We ran PBE+D3 on GeSiS4 (I-4) (+3% uniaxial strain along [001]) and found that its computed Eg^dir is 2.419 eV.